DFT results

Formula & System & Method & Remark & Energy relative to 0.5 anatase TiO2 + 0.5 rutile GeO2 [meV per formula unit] \\
\hline
a (100) superlattice of anatase TiO2 and GeO2 & 2 and 2 cation planes in turn, stress-free & r2SCAN+rVV10 & not checked against measurements & 186.5 \\